Calculations on ZrHf3BN3 (No. 160) with DFT-r2SCAN yield a magnetic moment of 0.00 μB/atom.
With DFT-r2SCAN, we obtain for Au2Mg3Sc (No. 26) a magnetic moment of 0.00 μB/atom.
With DFT-r2SCAN, we obtain for Y2EuO4 (No. 227) a magnetic moment of 0.00 μB/atom.
Calculations on NbTe5 (Cmcm) with vdW-DF-cx yield a magnetic moment of 0.00 μB/atom.
Calculations on ordered Sn0.25Ge0.5Si0.25 (No. 122) with DFT-r2SCAN yield a magnetic moment of 0.00 μB/atom.
Calculations on SnPbO4 (No. 82) with DFT-r2SCAN yield a magnetic moment of 0.00 μB/atom.
With DFT-r2SCAN, we obtain for Zr4SiC3 (P63/mmc) a magnetic moment of 0.00 μB/atom.
With DFT-r2SCAN, we obtain for CsPb3Bi (I4mm) a magnetic moment of 0.00 μB/atom.